Simulation summary

Task: estimate the MS-PBEl result for reidite (zirconium orthosilicate) (space group I4₁/a).
Answer: calculated Eg (direct) 4.676 eV

Task: estimate the r²SCAN0 result for chromium diphosphide (space group P6₃/mmc).
Answer: calculated Eg (direct) 1.628 eV

Task: estimate the evGW@r²SCAN result for InHCl (space group I4/mmm) (at 2 GPa).
Answer: calculated Eg (direct) 4.750 eV

Q: What does HISS give for Ba2CaSbBr2Cl (space group P4/mmm) (on the lattice of Sr2CaSbBr2Cl)?
A: The calculated Eg (direct) is 1.303 eV.